crystal; theory; remark; 0 K thermochemical limit for the reaction [eV]
gas-phase ion-pair formation e⁻ + SnCl3(OtBu) → SnCl3⁻ + OtBu⁺ (rearranged) + e⁻; PBE0-D3(BJ)//ωB97X-D3(BJ); not checked against measurements; 4.91
gas-phase dissociative ionization e⁻ + BEt2Cl → BEt2⁺ + Cl + 2 e⁻; PBE0-D3(BJ)//ωB97X-D3(BJ); not checked against measurements; 11.21